{"compound": "amorphous multicomponent oxide with In, Ga and Zn cations in a mole ratio of 1:1:2", "system": "O atom (neighbours Ga at 1.86 Å (which has 4 O), In at 2.08 Å (5 O), In at 2.09 Å (5 O)), defect-free, quenched sample 3, 1 eV broadening, energy scale calibrated to ZnO's measured peak", "method": "r2SCAN with half a core hole", "remark": "not checked against measurements; a learned potential made the glass", "peak absorption cross section at the oxygen K edge (1st peak out of 3) [Mb]": 1.09, "O K-edge XANES peak height (absolute cross section, 2nd of 3 peaks) [Mb]": 1.04, "O K-edge XANES intensity at the top of peak 3 of 3 (as a cross section) [Mb]": 1.14}
{"compound": "polar orthorhombic (Pca21) ZrO2 with Ge on 6.25% of the cation sites and uncompensated vacancies on 3.12% of the O sites", "system": "stress-free, one quasi-random Zr30Ge2O62 cell", "method": "r2SCAN+rVV10", "effective coordination number of Ge": 2.7, "d_mean(Ge), bond length [Å]": 1.943, "effective coordination number of Zr": 6.5, "d_mean(Zr), bond length [Å]": 2.138, "effective coordination number of O": 3.3, "d_mean(O), bond length [Å]": 2.130}